DFT results

Within r2SCAN, a neutral vanadium self-interstitial in V2NbMoTe8 (space group #25) (pure-element reservoirs, 24-atom supercell) (remark: doubtful: it includes the strain energy of another functional's geometry) is found to have an E_form of -0.2 eV.